Simulation summary

## PbBiO(AsO₄) (C2/m, monoclinic)
r2SCAN results
ΔE_hull: 14 meV atom⁻¹
energy of cohesion: 4.19 eV per atom
volumetric mass density: 7.87 g/cm³
ΔH_f (incl. SOC): -1.315 eV per atom